When triclinic Te₃SeO₈ (001) deposited on cubic ruthenium monosilicide (110) is calculated with r2SCAN+rVV10 with HSE06 band edges, the VBO (Te₃SeO₈ relative to RuSi) is -2.02 eV and the CBO (Te₃SeO₈ relative to RuSi) is 1.20 eV.
We ran r2SCAN+rVV10 with HSE06 band edges on cubic Mg₃NF₃ (100) deposited on tetragonal copper aluminum ditelluride (001) and found that its VBO (Mg₃NF₃ relative to CuAlTe₂) is -1.26 eV and its CBO (Mg₃NF₃ relative to CuAlTe₂) is 2.11 eV.
When cubic lead sulfide (111) deposited on rhombohedral yttrium oxyfluoride (0001) is calculated with r2SCAN+rVV10 with HSE06 band edges, the VBO (PbS relative to YOF) is 3.50 eV.
When orthorhombic antimony trisulfide (100) deposited on tetragonal Hg₂GeSe₄ (001) is calculated with r2SCAN+rVV10 with HSE06 band edges, the VBO (Sb₂S₃ relative to Hg₂GeSe₄) is -0.30 eV and the CBO (Sb₂S₃ relative to Hg₂GeSe₄) is 0.37 eV.
When hexagonal molybdenum diselenide (0001) deposited on trigonal neodymium oxyselenide (0001) is calculated with r2SCAN+rVV10 with HSE06 band edges (remark: 4f levels left out), the VBO (MoSe₂ relative to Nd₂O₂Se) is -0.58 eV and the CBO (MoSe₂ relative to Nd₂O₂Se) is -2.16 eV.
When orthorhombic calcium bromide (010) deposited on cubic rubidium calcium fluoride (100) is calculated with r2SCAN+rVV10 with HSE06 band edges, the VBO (CaBr₂ relative to RbCaF₃) is 4.14 eV and the CBO (CaBr₂ relative to RbCaF₃) is 1.31 eV.
We ran r2SCAN+rVV10 with HSE06 band edges on F-43m CdSe(110) on Pbcn AlTaO4(010) and found that its VBO (CdSe relative to AlTaO₄) is 1.68 eV and its CBO (CdSe relative to AlTaO₄) is -1.91 eV.
We ran r2SCAN+rVV10 with HSE06 band edges on monoclinic yttrium sulfide (10-1) deposited on orthorhombic SrCaSi (001) and found that its VBO (Y₂S₃ relative to SrCaSi) is -2.00 eV and its CBO (Y₂S₃ relative to SrCaSi) is -0.49 eV.
When tetragonal tin dioxide (100) deposited on cubic lanthanum oxide (110) is calculated with r2SCAN+rVV10 with HSE06 band edges, the VBO (SnO₂ relative to La₂O₃) is -2.02 eV and the CBO (SnO₂ relative to La₂O₃) is -4.07 eV.
When orthorhombic platinum dioxide (110) deposited on tetragonal HgCdTe₂ (001) [zincblende (100)] is calculated with r2SCAN+rVV10 with HSE06 band edges, the VBO (PtO₂ relative to HgCdTe₂) is -0.65 eV and the CBO (PtO₂ relative to HgCdTe₂) is 1.03 eV.
We ran r2SCAN+rVV10 with HSE06 band edges on rhombohedral KErTe₂ (0001) deposited on orthorhombic Sr₃As₄ (010) (remark: 4f levels left out) and found that its VBO (KErTe₂ relative to Sr₃As₄) is 0.13 eV and its CBO (KErTe₂ relative to Sr₃As₄) is 0.64 eV.
When P-3m1 MgAl2C2(0001) on P-3m1 La2O3(0001) is calculated with r2SCAN+rVV10 with HSE06 band edges, the VBO (MgAl₂C₂ relative to La₂O₃) is 2.77 eV and the CBO (MgAl₂C₂ relative to La₂O₃) is 0.02 eV.
We ran r2SCAN+rVV10 with HSE06 band edges on cubic strontium sulfide (100) deposited on cubic gallium antimonide (100) and found that its VBO (SrS relative to GaSb) is -2.58 eV and its CBO (SrS relative to GaSb) is 0.22 eV.
When tetragonal Ga₂AsP (001) [zincblende (100)] deposited on cubic gallium phosphide (100), fit 2 is calculated with r2SCAN+rVV10 (remark: not checked against measurements), the VBO (Ga₂AsP relative to GaP) is 0.29 eV and the CBO (Ga₂AsP relative to GaP) is -0.10 eV.
We ran r2SCAN+rVV10 with HSE06 band edges on Pca21 ZrO2(100) on I4/mmm Rb2CaH4(001) and found that its VBO (ZrO₂ relative to Rb₂CaH₄) is -1.28 eV and its CBO (ZrO₂ relative to Rb₂CaH₄) is -0.21 eV.
When cubic aluminum arsenide (110) deposited on tetragonal silver aluminum telluride (101) is calculated with r2SCAN+rVV10 with HSE06 band edges, the VBO (AlAs relative to AgAlTe₂) is -0.04 eV and the CBO (AlAs relative to AgAlTe₂) is -0.02 eV.